DFT results

crystal	symmetry	system	theory	remark	result
full-Heusler AlFeCo₂	-	dilute solid solution of scandium	r²SCAN	it replaces Fe	solution enthalpy at the solid solubility limit 0.43 eV; volume change ΔV 6.6 Å³ per solute atom; magnetic moment of the solute atom -0.3 μB
ULi₄O₅	I4/m, No. 87	tantalum incorporated on the uranium sublattice (Ta_U)	r2SCAN with HSE06 band edges	-	(0/−) acceptor level above the valence band 1.17 eV; (0/−) acceptor level below the conduction band 2.86 eV
ordered Cd₀.₂Zn₀.₈Se	I4̄m2, No. 119	zinc vacancy (V_Zn), Wyckoff position 4e (0, 0, 0.39), at the chemical potential limit most favorable to the defect	r2SCAN with HSE06 band edges	further charges may be stable	midgap formation energy 1.21 eV
tetragonal KHF₂	-	strontium incorporated on the potassium sublattice (Sr_K), optimal growth conditions for forming the defect	r2SCAN with HSE06 band edges	-	charge-state +1 formation energy (EF at the VB maximum) -4.34 eV; charge-state 0 formation energy (EF at the VB maximum) 4.84 eV
Cu₇LaO₁₂(100) slab	Im3̄, No. 204	terminated by half a layer of O over LaCu₃O₄, from the bulk band edges	r²SCAN	-	electron affinity 5.58 eV
Heusler Ru2MnGa	Fm-3m	neutral Ru vacancy, Ru-rich	r²SCAN	-	formation energy E_f 1.71 eV
MgCu2-type Mo₂Hf(111) slab	-	terminated by half a layer of Mo over Hf	r²SCAN	-	direction-averaged surface stress (tensile positive) 1.6 N/m
AlInCu₂S₄	I4̄2m, No. 121	hydrogen interstitial defect (Hᵢ)	r2SCAN with HSE06 band edges	-	(+/−) transition level above the valence band 1.19 eV; (+/−) transition level below the conduction band 0.57 eV
BaS₂O₇	P1̄, No. 2	barium vacancy (V_Ba), Wyck. 1h, x/a = 0.5, y/b = 0.5, z/c = 0.5	r2SCAN with HSE06 band edges	further charges may be stable; From another starting structure this defect rearranged the whole cell, so a lower form exists, its energies are upper limits, and its levels may be wrong	zero-phonon energy for electron capture at a centre of charge -1 3.85 eV; reorganization energy for electron capture by the q = -1 defect 1.68 eV; mean energy of the phonons coupled to electron capture by a center of charge -1 91 meV; classical barrier for nonradiative electron capture in the -1 charge state 0.70 eV; free-to-bound emission peak (radiative electron capture, initial q = -1) 2.17 eV; free-to-bound emission linewidth at room temperature (electron capture in charge state -1) 0.95 eV
ScLaSi(103) slab	I4/mmm, No. 139	terminated by Si over La	r²SCAN	-	workfunction 3.76 eV
NaPrTe2	Fd-3m	self-trapped electron	r2SCAN+rVV10	no self-trapped carrier was found	trapping energy E_trap 0.00 eV
Heusler SnMnCu₂(110) slab	-	terminated by SnMnCu2 over SnMnCu2	r²SCAN	-	E_surf 0.96 J m⁻²
La₃Ir₀.₇₅Ta₀.₂₅O₇	Cmcm, No. 63	random substitutional alloy	r²SCAN	-	enthalpy of mixing -1.4 meV per atom; Ω (regular solution model) -0.081 eV per shared site; net spin magnetic moment per atom 0.00 μB per atom; theoretical density 7.38 g/cm^3; (V − V_Vegard)/V_Vegard 0.5 %
Mo₃InMgLiO₁₂(010) slab	P1̄, No. 2	terminated by O over 2 O and Mo, from the bulk band edges	HSE	-	electron affinity 4.86 eV
In3AlN4	Cm	In vacancy, site 2a at 0.24 0 0.91	r2SCAN with HSE06 band edges	further charges may be stable	unpaired-spin count for q = +3 0.00; unpaired-spin count for q = +2 1; unpaired-spin count for q = +1 0.00; unpaired-spin count for q = 0 1
TiBa₃S₅(110) slab	I4/mcm, No. 140	terminated by half a layer of Ba₂S₂ over Ba, from the bulk band edges	HSE	-	ionization energy 4.91 eV
MgFeC₂O₆(102̄) slab	P1̄, No. 2	terminated by 2 O over MgFeC₂O₂, from the bulk band edges	r2SCAN+U	-	electron affinity 2.52 eV
SnYF₇	P2₁/c, No. 14	hydrogen interstitial defect (Hᵢ)	DD-RSH-CAM	-	(+/−) transition level above the valence band 8.86 eV; (+/−) transition level below the conduction band 3.14 eV
FeMn₂(001) slab	C2/c, No. 15	terminated by FeMn2 over FeMn2	r²SCAN	-	workfunction 4.64 eV
InPt₅Si(100) slab	P4/mmm, No. 123	terminated by half a layer of Pt₂In over Pt₃Si	r²SCAN	-	E_surf 1.94 J m⁻²
CaSi₂O₅	P1̄, No. 2	carbon incorporated on the oxygen sublattice (C_O), on the 2i (0.07, 0.2, 0.39) site	r2SCAN with HSE06 band edges	further charges may be stable	(4+/3+) transition level above the valence band 1.35 eV; (4+/3+) transition level below the conduction band 5.59 eV; (3+/2+) triple donor level above the valence band 2.35 eV; (3+/2+) triple donor level below the conduction band 4.59 eV; (2+/0) transition level above the valence band 2.39 eV; (2+/0) transition level below the conduction band 4.55 eV
SnSrSiS₄(001) slab	P2₁/m, No. 11	terminated by Sn over S	r²SCAN	-	direction-averaged surface stress (tensile positive) -0.1 N/m
CuSrSeF	P4/nmm, No. 129	antisite selenium on the fluorine sublattice (Se_F)	HSE	-	(0/−) acceptor level above the valence band 0.11 eV; (0/−) acceptor level below the conduction band 2.38 eV
BaMo3O10	P21/c	Ta on Mo's site, site 4e at 0.33 0.65 0.63	r2SCAN with HSE06 band edges	further charges may be stable	(2+/+) double donor level above the valence band 1.17 eV; (2+/+) double donor level below the conduction band 2.59 eV; (+/−) transition level above the valence band 1.38 eV; (+/−) transition level below the conduction band 2.39 eV